Simulation summary

Ga1 La4 Te3 in P2/c was studied in r2SCAN+rVV10 (remark: metallic, and in good metals electrons carry most of the heat), where its κe at room temperature (Wiedemann–Franz, r2SCAN) equals 15 W m⁻¹ K⁻¹, its B/G equals 1.86, its vl equals 3.89 km/s, its transverse acoustic velocity equals 2.18 km/s, its mean acoustic wave velocity equals 2.42 km/s, its Debye temperature equals 224 K and its minimum lattice thermal conductivity equals 0.44 W m⁻¹ K⁻¹. O2 Sb1 Sr2 Te2 in C2/m was studied in r2SCAN+rVV10, where its real part of the dielectric function at 633 nm equals 7.3 and its ε2 at 633 nm equals 7.2. Within DFT (r2SCAN), Hf2Fe2RhIrAl2 in P-4m2 is found to have an average volume per atom of 14.4 Å3/atom. As1 La5 S5 in C2/m was studied in r2SCAN+rVV10 (remark: metallic, and in good metals electrons carry most of the heat), where its B/G equals 1.95, its vl equals 4.77 km/s, its transverse acoustic velocity equals 2.63 km/s, its mean acoustic wave velocity equals 2.94 km/s, its Debye temperature equals 287 K and its minimum lattice thermal conductivity equals 0.60 W m⁻¹ K⁻¹. Within r2SCAN + SOC, lithium chlorite in P4_2/ncm is found to have a spin-splitting energy ΔE (VB) of 0.00 meV, a valence-band spin-splitting strength αv of 0.00 eV Å, a spin-orbit-induced spin splitting in the conduction band of 0.00 meV and a spin-splitting coefficient α for conduction electrons of 0.00 eV Å. Ce1 P2 S7 Tl1 in P2_1/c was studied in r2SCAN+rVV10, where its Ce-site μ_spin magnitude (incl. SOC) equals 0.97 Bohr magnetons and its total spin moment M_spin with spin–orbit coupling (SOC) equals 0.99 μB per formula unit. Cu4 La3 Y1 in P4/mmm was studied in DFT (r2SCAN), where its ε2^inter(0.5 eV) equals 41, its ε2^inter(0.75 eV) equals 31, its ε2^inter(1 eV) equals 24, its ε2^inter(1.25 eV) equals 19, its ε2^inter(1.5 eV) equals 14 and its ε2^inter(2 eV) equals 12. Co4 Ir1 Ni7 in P-1 was studied in DFT (r2SCAN), where its worst-axis resistivity scaling figure of merit ρ0 × λ equals 10.6 ×10⁻¹⁶ Ω m² and its spin polarization P of the electric current equals 48 %.